Calculated properties

compound & case & functional & remark & result \\
\hline
amorphous In-Zn-O with In:Zn = 1:1 & In atom (bonded to 6 O; 3.49 Å from the defect) at an O vacancy with one H 2.0 Å away (charge -1; as H on metal; the missing O was bonded to 3 In and 1 Zn; the metals nearest to the vacant site are Zn at 1.5 Å, In at 2.0 Å, In at 2.3 Å, In at 2.8 Å and In at 3.0 Å) & r2SCAN & such values missed their lab check, which had only other elements; a learned potential made the glass; it may ionize in a larger cell; metals trap two of the electrons, and in HSE06 such forms are almost never as stable as charge +1 & quadrupole coupling C_Q of ¹¹⁵In 136 MHz; field-gradient asymmetry η 0.60 \\
C-type yttrium sesquioxide & complex formed by interstitial O and a Zr substitutional on Y, minimum-energy configuration at every charge state & HSE06 & the supercell may bias an open shell's anisotropy; unreliable, as a carrier is only weakly bound; not checked against measurements & change in formation energy at a hydrostatic volume change of -1.5% (charge -2, Fermi level at the valence band top) 65 meV; change in formation energy at a hydrostatic volume change of +1.5% (charge -2, Fermi level at the valence band top) -68 meV; change in formation energy at -2% biaxial strain in the (001) plane in the most favourable orientation (charge -2, Fermi level at the valence band top) 53 meV; change in formation energy at +2% biaxial strain in the (001) plane in the most favourable orientation (charge -2, Fermi level at the valence band top) -178 meV; change in formation energy at -1% strain under uniaxial stress along [110] in the most favourable orientation (charge -2, Fermi level at the valence band top) -23 meV; change in formation energy at +1% strain under uniaxial stress along [110] in the most favourable orientation (charge -2, Fermi level at the valence band top) -59 meV \\
c-boron nitride & Co substitutional on B, charge +1, spin 1/2, about Cs symmetry, nucleus: N with 3 B at 1.56 to 1.57 Å and 1 Co at 1.75 Å, 1.75 Å from the atom with the most spin, mean of 2 alike & DD-PBE0 on HSE06 geometries & - & isotropic ¹⁴N hyperfine coupling a -2.92 MHz; axial ¹⁴N hyperfine coupling b (A∥ = a + 2b) -3.35 MHz; quadrupole coupling eQVzz/h of ¹⁴N 2.08 MHz; net spin on the atom (in its Voronoi cell) -0.040 electrons \\
bare Ir(111) surface & Ta atom (bonded to 5 F, and to Ir of the surface) of intact adsorbed TaF5, surface coverage 0.98 nm⁻² & PBEsol ΔSCF on r2SCAN+rVV10 geometries & its lab check passed, but had no case like this; its calibration, in a metal, may not carry over; less sure for a transition metal in a compound & core-level Ta 4f7/2 binding energy (from the Fermi level, calibrated to one measured line) 25.66 eV \\
clean nickel (111) surface & ordered monolayer of the phosphonic acid C6H7O3P (R-PO(OH)2 → RPO3H* + ½ H2, R = phenyl), molecular coverage 3.21 nm⁻², 1 per periodic cell & BEEF-vdW on rev-vdW-DF2 geometries & not checked against measurements & reaction energy per molecule (from the uncoated surface and the gas, negative if favourable) -1.14 eV; work function of the uncoated surface 5.28 eV \\
Si-C scission of SiF$_{3}$-CH$_{2}$NH$_{2}$ by F⁻ in water, modelling a low-k film before or after plasma exposure & explicit solvation by 3 further H2O, 1 mol dm⁻³ etchant, by an associative mechanism & DLPNO-CCSD(T)/CBS//B3LYP-D4 plus ωB97M-V/SMD solvation & this method missed its lab check & Gibbs energy of the reactant complex relative to the separated reactants (25 °C) 37.9 kJ/mol; Gibbs energy of the first intermediate relative to the separated reactants (adduct, 25 °C) -38.5 kJ/mol; Gibbs energy of the second transition state relative to the separated reactants (Si-F forms, 25 °C) -6.3 kJ/mol; Gibbs energy of the second intermediate relative to the separated reactants (adduct, 25 °C) -32.3 kJ/mol; Gibbs energy of the third transition state relative to the separated reactants (Si-C breaks and 3 H transfers, 25 °C) 78.2 kJ/mol; Gibbs energy of the product complex relative to the separated reactants (25 °C) -131.3 kJ/mol \\
Cl-transfer step from adsorbed CH$_{3}$Cl to the Rh(100) surface, CH$_{3}$Cl* → CH$_{3}$* + Cl* & - & r2SCAN+rVV10//rev-vdW-DF2 & not checked against measurements & reaction energy (each species adsorbed separately) -1.79 eV \\
hydroxylated w-ZnO(10$\bar{1}$0) (3.0 terminal OH, 3.0 bridging OH and 3.0 H$_{2}$O per nm²) & reaction O-H* + ZrCp(NMe2)3 → O-Zr(C5H5)(NMe2)2* + HNMe2 (first ligand exchange), slab model with a 1.34 nm² lateral cell & rev-vdW-DF2//r2SCAN+rVV10 & not checked against measurements & adsorption energy before reaction (negative if bound) -0.80 eV; reaction energy (from the separated reactants to the separated products) -1.42 eV; reaction energy (from the separated reactants to the adsorbed products, before desorption) -1.48 eV; desorption energy of the gaseous product 0.06 eV \\